{"compound": "amorphous Ga-Zn oxide (Ga:Zn = 2:1)", "system": "Ga atom (neighbours O at 1.88, 1.90, 1.98 and 2.01 Å; H at 1.65 Å; nearest metal Ga at 2.95 Å; 1.65 Å from the defect) at an O vacancy holding two H (charge +2; as one H on metal and a hydroxyl; the missing O was bonded to 2 Ga and 1 Zn; nearest metals Zn at 1.7 Å, Ga at 1.8 Å, Ga at 3.1 Å, Ga at 3.3 Å and Ga at 3.3 Å)", "method": "HSE06 ΔSCF on r2SCAN geometries", "remark": "not checked against measurements; a learned potential made the glass; includes a lasting rearrangement of the glass; without the cell's charged background, about 0.2 eV higher per unit of positive charge", "E_B(Ga 2p) − ⟨E_B(Ga 2p, defect-free film)⟩ [eV]": 0.01}
{"compound": "In-Ga-O in the amorphous phase (In:Ga at. ratio 1:2)", "system": "Ga atom (with a share of the trapped electrons; neighbours O at 1.87, 1.89, 1.96 and 1.98 Å; nearest metal In at 2.71 Å; 1.7 Å from the defect) at an O vacancy (charge 0; the missing O was bonded to 1 In and 2 Ga; nearest metals Ga at 1.7 Å, In at 1.8 Å, Ga at 2.4 Å, Ga at 3.4 Å and Ga at 3.4 Å)", "method": "LAK ΔSCF on r2SCAN geometries", "remark": "not checked against measurements; a learned potential made the glass; it may ionize in a larger cell", "E_B(Ga 2p) − ⟨E_B(Ga 2p, defect-free film)⟩ [eV]": -1.15}